Computed values

* Ba24Hf5WO36 (P-3): r²SCAN bulk modulus 84 GPa
* TiTlSbO₆ (P312, trigonal): r²SCAN bulk modulus 153 GPa
* MgCu₂O₄ (I4₁/a, tetragonal), (211) slab: r²SCAN surface energy 1.42 J/m2
* In₃MgTm₅ (P6₃/mcm, hexagonal): r²SCAN energy of formation -0.47 eV/atom
* Hg8Zn3ReTe12 (P1): r2SCAN+rVV10 bulk modulus 44 GPa
* LuTaO4 (P2/c), Lu on Ta's site: r2SCAN, against HSE06's band edges defect's deepest level, from the nearer band edge 1.74 eV
* Al₃MnHf₂ (R3̄m, rhombohedral): r²SCAN bulk modulus 121 GPa
* Pd6PbTe2 (I4mm): r²SCAN net moment 0.00 μB/atom
* VAgN₂ (I4̄2d, tetragonal), (110) slab: r²SCAN surface energy 1.64 J/m2
* dolomite-type BaTi(BO3)2 (R-3): r²SCAN energy of formation -3.05 eV/atom
* Nb₅Ba₂O₉ (P4/mmm, tetragonal): r²SCAN elongation of the equilibrium shape 1, flatness of the equilibrium shape 1.194, share of the equilibrium shape on its main form of face 40 %, mean surface energy of the equilibrium shape 1.35 J/m², formation energy of a 5 nm particle -2.665 eV per atom, sphericity of the equilibrium shape 0.88
* Sc₂CaO₄ (Fd3̄m, cubic), (311) slab: r²SCAN surface energy 1.37 J/m2
* Bi₄CaO₉ (Cmc2₁, orthorhombic), (511) slab: r²SCAN surface energy 0.85 J/m2
* IrTiSi (Pnma, orthorhombic), (100) slab: r²SCAN surface energy 2.38 J/m2
* Gd₄SiS₃ (I4/mmm, tetragonal), (100) slab: RPBE adsorption energy of O by RPBE -1.14 eV
* Zn₂Pt₃ (P3̄m1, trigonal): r²SCAN computed band gap 0.00 eV